Computed values

According to a photodiode's simulation (drift-diffusion, with HSE06's gap and AMSET on r2SCAN's bands), benitoite-type BaSi₄O₉ has a photodiode bandwidth of 0.34 GHz, a bandwidth-efficiency product of 0.03 GHz, a saturation current density of 76.6 A/cm² and a quantum efficiency at 193 nm of 8 %.